Crystal; Symmetry; Theory; Remark; Energy of formation [eV per atom]
Ba3Sr3P3ICl2; Cm; LDA; doubtful: it includes the strain energy of another functional's geometry; -1.7
Zr2VMo3N6; P312; PBEsol; -; -1.0